MgNdPtGe2 in I-4m2; LDA+U; volume per atom 18.8 Å³/atom
AgInC4N4 in P-43m; WC; volume per atom 25.6 Å³/atom
CaLi$_4$P$_2$ in R$\bar{3}$m; GGA-PBEsol; lowest zone-center optical phonon frequency (negative if imaginary) 144.7 cm^-1
Nb$_2$Pd in Fmmm, +1% equibiaxial strain in (100); HSE12s; volume per atom 16.7 Å³/atom
SrV2O6 in C2/m; mTASK; hole conductivity effective mass (directional harmonic mean) 1.689 m0
β-KrF2 in P42/mnm, at 2 GPa; DFT-LDA; volume per atom 16.4 Å³/atom
cubic perovskite lithium tantalate; r²SCAN (remark: doubtful: two programs disagree under PBEsol); lowest zone-center optical phonon frequency (negative if imaginary) -225.9 cm^-1
MgY$_3$N in Pm$\bar{3}$m, -1.5% equibiaxial strain in (001); HSE; calculated band gap E$_g$ 0.00 eV
Ag$_2$CdSiTe$_4$ in I$\bar{4}$2m; r²SCAN; volume per atom 31.6 Å³/atom
SnHg$_3$STe$_3$ in Pmm2; HSE; calculated band gap E$_g$ 0.00 eV
delta-Pd2Al3 in P-3m1, -1% biaxial strain in the (11-20) plane; r²SCAN; lattice parameter a 4.188 Å; lattice parameter c 5.123 Å; theoretical density 6.216 g/cc; mean nearest-neighbor separation 2.511 Å; min. Pd–1NN distance 2.505 Å; longest Pd–X distance (X = first-shell neighbor) 2.920 Å [measured: unstrained Pd2Al3 (P-3m1): density = 6.132 g/cm³ (X-ray); unstrained Pd2Al3 (hexagonal, P-3m1): a = 4.216, c = 5.166 Å (X-ray diffraction)]
HfSnSe$_2$Te$_2$ in P3m1; vdW-DF3-opt2; calculated band gap E$_g$ 0.00 eV
TaTiMoRh in P4mm; WC; density of states within about 0.2 eV of the Fermi energy 0.560 states/eV per atom; average v$_F$ 3.050 10⁵ m/s
Zr$_2$Si$_3$C$_4$Ge in R3m, at a pressure of 6 GPa; GGA-PBEsol; volume per atom 13.8 Å³/atom
SrAg$_2$O$_2$ in P$\bar{3}$m1; HSE (remark: doubtful); calculated band gap E$_g$ 0.60 eV
BaRh$_2$GeAs in Fmm2; GGA-PBEsol; density of states within about 0.4 eV of the Fermi energy 0.496 states/eV per atom; maximum zone-centre vibrational frequency of the computational cell 267.9 cm^-1
ZnPbSn$_2$P$_3$Sb in P1, +0.5% equibiaxial strain in (100); GGA-PBEsol; energy difference ΔE with respect to the unstrained lattice 0.169 meV atom⁻¹; direction-averaged in-plane stress σ$_{ip}$ (positive for tension) 0.191 GPa
Mg$_2$CuN$_2$ in C2/m; GGA-PBEsol (remark: without LO-TO splitting); highest-frequency Γ mode without LO–TO splitting 684 cm^-1
lithium calcium borate in P$\bar{1}$; MACE-MPA-0+D3(BJ) (machine-learned potential) (remark: without LO-TO splitting); highest-frequency Γ mode without LO–TO splitting 1222 cm^-1
LuZnGa3 in I4mm; PET-OMAD-S (machine-learned potential) (remark: without LO-TO splitting); highest-frequency Γ mode without LO–TO splitting 274 cm^-1
HfTi$_2$AlC$_4$ in Pmmm; GGA-PBEsol; formation enthalpy -0.48 eV per atom
Zr$_3$NbZn$_2$ in P4/mmm; HSE (remark: without LO-TO splitting); highest-frequency Γ mode without LO–TO splitting 213 cm^-1
Sr4TiSnO8 in C2/m; LDA+U; static dielectric constant 23.2
BeCdZn$_2$S$_4$ in R3m, -1.5% equibiaxial strain in (0001); r²SCAN; energy difference ΔE with respect to the unstrained lattice 3.892 meV atom⁻¹; direction-averaged in-plane stress σ$_{ip}$ (positive for tension) -2.166 GPa